Mn-doped Si3Ge (P-4m2, 6.25% of Ge sites substituted, 7.5×10²⁰ cm⁻³), ordered alloy, periodic array of neutral dopants, at the undoped r2SCAN lattice, no spin-orbit coupling / DFT-r2SCAN (remark: not checked against measurements; the valence band edge is ill-defined) / calculated mean energy of the majority-spin Mn d level in the gap (above the valence band edge): 0.38 eV / calculated bottom of the majority-spin Mn d level in the gap (above the valence band edge): 0.18 eV / calculated top of the majority-spin Mn d level in the gap (above the valence band edge): 0.70 eV / filling of the majority-spin Mn d level in the gap: 3.0 % / share on Mn of the majority-spin Mn d level in the gap: 28 %